Calculations on a (11-20)-oriented surface of Ag-In-Sn compound AgInSn (space group R3m) (film 8.4 angstroms in thickness) with MACE-MPA-0 (machine-learned potential) yield an E_surf of 0.30 J/m^2. Calculations on the SnPb4S3Se2(010) surface (space group Cm) (film 6.3 angstroms in thickness) with vdW-DF-cx (remark: doubtful: it includes the strain energy of another functional's geometry) yield an E_surf of 0.65 J/m^2. With optPBE-vdW, we obtain for the (001) surface of InSnSe3 (space group P-1) (7.2 Å film) (remark: doubtful: it includes the strain energy of another functional's geometry) an E_surf of 0.23 J/m^2. Calculations on a (001)-oriented surface of In2HfO5 (indium hafnium oxide) (space group Cmcm) (film 5.4 angstroms in thickness) with DFT-PBEsol yield an E_surf of 1.20 J/m^2. With WC, we obtain for a (101)-oriented surface of Y-Pd-Cu compound Y3PdCu2 (space group P4/mmm) (film 9.8 angstroms in thickness) (remark: doubtful: it includes the strain energy of another functional's geometry) an E_surf of 1.43 J/m^2. With DFT-r2SCAN, we obtain for a (001)-oriented surface of Zr-In compound ZrIn2 (space group I4_1/amd) (film 20.3 angstroms in thickness) an E_surf of 1.10 J/m^2. Calculations on a (101)-oriented surface of Rh-Sn compound RhSn2 (space group I4/mcm) (film 4.2 angstroms in thickness) with DFT (LDA) (remark: doubtful: it includes the strain energy of another functional's geometry) yield an E_surf of 1.20 J/m^2. With PET-MAD-S 1.6 (machine-learned potential), we obtain for a (11-20)-oriented surface of Rb3Na2AuSb2 (rubidium sodium gold antimonide) (space group R-3m) (film 11.5 angstroms in thickness) an E_surf of 0.36 J/m^2. Calculations on the (100) surface of Nb3MoCN2 (space group Immm) (6.5 Å film) with DFT-PBEsol yield an E_surf of 1.97 J/m^2. Calculations on the (100) surface of Tl2HgSiSe4 (space group I-42m) (11.9 Å film) with r2SCAN+rVV10 (remark: doubtful: it includes the strain energy of another functional's geometry) yield an E_surf of 0.30 J/m^2. Calculations on the Pb4GeTe5(11-20) surface (space group R-3m) (film 8.9 angstroms in thickness) with DFT-PBEsol yield an E_surf of 0.31 J/m^2. Calculations on a (110)-oriented surface of Ru-Ni-Al compound RuNi4Al5 (space group P4/m) (film 13.6 angstroms in thickness) with DFT (LDA) (remark: doubtful: it includes the strain energy of another functional's geometry) yield an E_surf of 2.59 J/m^2. Calculations on a (11-20)-oriented surface of LaAlSi2 (lanthanum aluminum silicide) (space group P-3m1) (film 4.2 angstroms in thickness) with DFT-HSE06 (remark: doubtful: it includes the strain energy of another functional's geometry) yield an E_surf of 1.02 J/m^2. Calculations on a (100)-oriented surface of Rh2InP (rhodium indium phosphide) (space group Pmmn) (film 7.1 angstroms in thickness) with DFT-r2SCAN yield an E_surf of 1.39 J/m^2. With DFT-PBEsol, we obtain for a (10-10)-oriented surface of YAuSi (yttrium gold silicide) (space group P-62m) (film 6.0 angstroms in thickness) an E_surf of 1.72 J/m^2. Calculations on the (0001) surface of YbAl2Ge2 (space group P-3m1) (13.5 Å film) with DFT-r2SCAN yield an E_surf of 0.91 J/m^2.